Q: What does r²SCAN give for Sr2PdCu4Sb3 (P-4m2)?
A: The 44 component of the elastic stiffness tensor in Voigt notation is 11.9 GPa.